First-principles data

With GGA-PBEsol, we obtain for MnScO3 (P21/c) (remark: not the ground state) a total magnetic moment per atom of 0.80 μB/atom.
With HSE06 hybrid DFT, we obtain for RhPtMnTa (I-4m2) a calculated band gap of 0.00 eV.
Calculations on CoBaNaH6 (F-43m) with GGA-PBEsol yield an average electron effective mass of 0.93 m₀.
With GGA-PBEsol, we obtain for InAlZnS2Te2 (C2) a calculated band gap of 0.92 eV.
With r2SCAN meta-GGA, we obtain for double perovskite RuLa2LiO6 (+2.4% biaxial strain in the (001) plane, other dimensions held) an onset of the high-absorption region (α ≥ 10/μm) of 2.345 eV, a reflectance at 589 nm of 24.34 %, a n at 589 nm of 2.943, an imaginary refractive index (589 nm) of 0.110, a n at 193 nm of 2.224 and an imaginary refractive index (193 nm) of 1.110.
Calculations on OsBaSbO6 (P312) with HSE06 hybrid DFT yield a calculated band gap of 1.72 eV.
Calculations on dehydroxylated pyrophyllite (Al2Si4O11) (P-1) with HSE06+D3 yield an average electron effective mass of 0.51 m₀.
Calculations on GaVO4 (gallium orthovanadate) (Cmmm) with DFT-LDA yield a calculated minimum direct band gap of 0.349 eV.
With HSE06@PBE, we obtain for GaAl5P6 (P31m) a calculated band gap of 2.47 eV.
Calculations on Hf2MgB6 (P6/mmm) with PET-MAD-S 1.6 (machine-learned potential) yield a mean atomic volume of 9.7 Å3/atom.
With AM05, we obtain for Ti2CrCoPt2Al2 (Pmmm) (+1.5% uniaxial strain along [100]) a density of states within about 0.2 eV of the Fermi energy of 0.484 states/eV per atom, a spin polarisation of the electronic states near the Fermi level of 3.41 % and a max. atomic spin moment m_s of 0.420 Bohr magnetons.
With SevenNet-0 (machine-learned potential), we obtain for Ag2UF6 (P-62m) a formation energy of -2.45 eV/atom.